Computed values

| compound | symmetry | system | lab value | functional | remark | result |
|---|---|---|---|---|---|---|
| tetragonal WVN₂ | P4/mmm, #123 | - | - | PBEsol | doubtful | bulk modulus B 368 GPa |
| monoclinic Al₃BN₄ | Cm, #8 | - | - | PBE | - | atomic volume 9.5 Å3/atom |
| monoclinic ordered In₀.₅Ga₀.₅N | Cm, #8 | - | - | GFN1-xTB (tight binding) | - | atomic volume 14.9 Å3/atom |
| rhombohedral MoSeTe | R3m, #160 | - | - | PBE+D3(BJ) | - | lowest ω_opt(Γ) (< 0 if imaginary) 138.5 1/cm; mean electronic dielectric constant ε∞ 16.81; mean long-wavelength refractive index 4.100 |
| orthorhombic RbLaZr₂O₆ | Amm2, #38 | +2.4% biaxial strain parallel to (001) | - | PET-MAD-S 1.6 (machine-learned potential) | - | elastic strain energy 15.31 meV atom⁻¹; mean biaxial stress (tension positive) 6.877 GPa |
| cubic Cs₂CdPbCl₆ | Fm-3m, #225 | - | - | MS2 | - | calculated direct band gap 3.563 eV |
| rhombohedral ScBi₂AlO₆ | R3, #146 | - | - | PBE | - | formation energy from the elements -2.06 eV per atom |
| monoclinic ordered PdNiGe₀.₅Si₁.₅ | Pm, #6 | -2.4% biaxial strain parallel to (010) | - | MACE-MPA-0 (machine-learned potential) | - | atomic volume 13.7 Å3/atom |
| Cu2AlGaO4 | P-3m1 | - | - | r2SCAN | - | average electron effective mass 0.55 m_e |
| cristobalite-type BPO₄ | - | -0.8% biaxial strain parallel to (001) | - | HSE06@PBE | - | calculated direct band gap 9.701 eV |
| tungstenite (WS₂) | P6₃/mmc, #194 | - | WS2 (P63/mmc): Young's modulus 302.4 GPa (monolayer) | optB88-vdW | - | G_VRH 41.23 GPa; isotropic Young's modulus in the Voigt–Reuss–Hill (VRH) scheme 101.3 GPa; elastic stiffness constant C11 244.0 GPa; elastic stiffness constant C12 58.10 GPa; elastic stiffness constant C13 12.15 GPa |
| trigonal ordered W₀.₅Mo₀.₅Se₂ | P-3m1, #164 | +1.5% biaxial strain parallel to (0001) | - | rev-vdW-DF2 | - | atomic volume 21.0 Å3/atom |
| cubic TiGe | F-43m, #216 | - | - | LDA | - | formation energy from the elements 0.48 eV per atom |
| monoclinic ordered NbW₀.₇₅Mo₀.₂₅ | Pm, #6 | -3% biaxial strain parallel to (001) | - | r2SCAN | - | cell length a 2.714 Å; lattice constant b 8.818 Å; length of lattice vector c 5.541 Å; D_calc 12.89 g/cc; mean nearest-neighbour distance 2.713 Å; d_min(W–first shell) 2.711 Å |
| rhombohedral Sn₂CGe | R3m, #160 | - | - | PBEsol | - | formation energy from the elements 0.65 eV per atom |
| PbGe2SnTe5 | P3m1 | - | - | SCAN | - | electronic DOS in a window of about ±0.2 eV centered on the Fermi energy 0.464 states/eV per atom |